Calculated properties

Within r²SCAN+rVV10, C4H9N4Sb (P-1) is found to have a hole mass (at 18° from the normal to the bc plane) of 6.7 m_e, a hole mass (at 21° from [1−10]) of 10 m_e and a hole mass (at 6° from c) of 32 m_e.